Computed values

Formula & Symmetry & Method & Minimum vertical band gap from one-shot GW with spin-orbit coupling [eV] & Calculated ΔE_g (direct minus fundamental, SOC-corrected G0W0) [eV] \\
\hline
tetragonal TlF (thallium fluoride) & P4/nmm & G0W0 from r2SCAN (with r2SCAN's spin-orbit coupling added) & 4.57 & 0.04 \\
rhombohedral Ba₂PI & R3̄m & G0W0 from r2SCAN (with r2SCAN's spin-orbit coupling added) & 2.33 & 0.00 \\
LiBiS2 & P-3m1 & G0W0 from r2SCAN (with r2SCAN's spin-orbit coupling added) & 1.40 & 0.00 \\
tetragonal Li₂SrGeO₄ & I4̄2m & G0W0 from r2SCAN (with r2SCAN's spin-orbit coupling added) & 7.24 & 0.08 \\
Y2(CO3)2(SO4) & C2 & G0W0 from r2SCAN (with r2SCAN's spin-orbit coupling added) & 8.91 & 0.00 \\
rhombohedral CsGeSbCl₆ & R3 & G0W0 from r2SCAN (with r2SCAN's spin-orbit coupling added) & 3.63 & 0.01 \\
tetragonal NaGaCl₄ (sodium gallium chloride) & I4̄ & G0W0 from r2SCAN (with r2SCAN's spin-orbit coupling added) & 7.92 & 0.14 \\
tetragonal Au₂SO₄ & I4₁/a & G0W0 from r2SCAN (with r2SCAN's spin-orbit coupling added) & 3.64 & 0.00 \\
tetragonal LiTlCl₄ (lithium thallium chloride) & I4̄ & G0W0 from r2SCAN (with r2SCAN's spin-orbit coupling added) & 4.94 & 0.00 \\
monoclinic ordered LiSn₀.₅Si₀.₅S₂ & Cm & G0W0 from r2SCAN (with r2SCAN's spin-orbit coupling added) & 3.18 & 0.05 \\
BaPb4S5 & I4/m & G0W0 from r2SCAN (with r2SCAN's spin-orbit coupling added) & 1.54 & 0.03 \\
monoclinic ScTeI & P2₁/m & G0W0 from r2SCAN (with r2SCAN's spin-orbit coupling added) & 2.39 & 0.15 \\
tetragonal CsMgAs (cesium magnesium arsenide) & P4/nmm & G0W0 from r2SCAN (with r2SCAN's spin-orbit coupling added) & 2.27 & 0.06 \\
Na5LiB2P4 & P-1 & G0W0 from r2SCAN & 3.41 & 0.10 \\
TaVO5 & Cc & G0W0 from r2SCAN (with r2SCAN's spin-orbit coupling added) & 4.23 & 0.16 \\
rhombohedral RbBiS₂ (rubidium bismuth sulfide) & R3̄m & G0W0 from r2SCAN (with r2SCAN's spin-orbit coupling added) & 2.09 & 0.36 \\